Calculated properties

Zn₅Mg₂Te₇ in No. 160
functional: PET-OMat-S (machine-learned potential)
bulk elastic modulus: 40 GPa

Ra₂AsI in No. 166, -3% uniaxial strain parallel to [112̄0]
functional: DFT (PBEsol)
elastic strain energy: 3.827 meV per atom
σ (uniaxial, tension positive): -0.926 GPa

RhCu in Amm2
functional: SevenNet-l3i5 (machine-learned potential)
formation energy: 0.06 eV atom⁻¹

MgZr₂ScN in No. 123, +2.4% isotropic strain within the (001) plane
functional: HSE06 hybrid DFT
volume per atom: 18.8 A^3/atom

GaAlPSb in P2221
functional: HSE06 hybrid DFT
theoretical density: 4.225 g/cm³
mean nearest-neighbour (NN) spacing: 2.471 Å
lattice parameter along the a axis: 5.796 Å
b-axis length: 5.830 Å
c lattice constant: 5.803 Å
average distance from Ga to its 4 nearest neighbors: 2.521 Å

Pb7Si3C4 in R3m
functional: GAM
formation energy: 1.02 eV atom⁻¹

HfC₂ in No. 191
functional: DFT-LDA
density of states within about 0.2 eV of the Fermi energy: 0.280 states/eV per atom
Fermi-surface average of vF: 8.550 10⁵ m/s

CuAlCo in No. 107
functional: OFR2
formation energy: -0.20 eV atom⁻¹

HfMnAu4 in C2/m
functional: r2SCAN+rVV10
volume per atom: 17.4 A^3/atom

BeHg3S2Se2 in Fmm2, -2% biaxial strain in the (001) plane
functional: r2SCAN meta-GGA
volume per atom: 23.7 A^3/atom

TlSiS₃ in No. 162
functional: rVV10
formation energy: -0.44 eV atom⁻¹

NbBaP₂O₈ in No. 12
functional: HSE06 hybrid DFT
lowest Γ-point phonon frequency excluding acoustic modes (imaginary reported as negative): 55.78 cm^-1

BiCa₂K₂As in No. 99
functional: DD-r2SCANH
calculated smallest valence-to-conduction band gap at the same k-point: 2.250 eV

Pb₃SSe₂ in No. 15
functional: PET-OMat-S (machine-learned potential)
remark: without LO-TO splitting
highest phonon wavenumber at q = 0 (without LO–TO splitting): 175 cm^-1

Pd₃CaB in No. 99, [001]–[110] shear strain: +3%
functional: DFT (PBEsol)
remark: without LO-TO splitting
highest phonon wavenumber at q = 0 (without LO–TO splitting): 530 cm^-1

IrNaCs₂Cl₆ in No. 164
functional: DFT (PBEsol)
Debye temperature ΘD from the average sound velocity: 134.4 K